{"formula": "RhGe₂", "sg": "I4/mcm", "xc": "MS-B86bl", "mean atomic volume [Å3/atom]": 15.5}
{"formula": "AlB₄N₅", "sg": "I4̄m2", "xc": "GFN1-xTB (tight binding)", "mean atomic volume [Å3/atom]": 6.9}
{"formula": "Mg2STe", "sg": "P3m1", "case": "at 1 GPa", "xc": "r²SCAN", "lowest zone-center optical phonon frequency (negative if imaginary) [cm^-1]": 65.00, "average κL at 300 K [W/(m K)]": 12.13, "lattice thermal conductivity perpendicular to the c axis at 300 K [W/(m K)]": 13.24, "c-axis lattice thermal conductivity at 300 K [W/(m K)]": 9.909, "average lattice thermal conductivity of the isotopically pure crystal at 300 K [W/(m K)]": 12.79}
{"formula": "ordered ZrCuGe₀.₅Si₀.₅As", "sg": "P4̄m2", "xc": "PET-MAD-S 1.6 (machine-learned potential)", "lowest zone-center optical phonon frequency (negative if imaginary) [cm^-1]": 92.26}
{"formula": "ordered Cd₀.₁₂₅Hg₀.₅Zn₀.₃₇₅Te", "sg": "R3m", "xc": "PET-OMat-S (machine-learned potential)", "remark": "without LO-TO splitting", "highest Γ-point phonon frequency [cm^-1]": 171}
{"formula": "ZnWNb₂", "sg": "P4/mmm", "xc": "HSE", "density of states within about 0.4 eV of the Fermi energy [states/eV per atom]": 0.375}
{"formula": "Nb3Mn", "sg": "Cmmm", "xc": "GGA-PBEsol", "shear sound speed (polycrystalline) [km s⁻¹]": 2.555, "Debye temperature from elastic constants [K]": 341.9}
{"formula": "Sn2Pb3SeTe4", "sg": "R3m", "xc": "optB86b-vdW", "remark": "doubtful: it includes the strain energy of another functional's geometry", "heat of formation [eV/atom]": -0.39}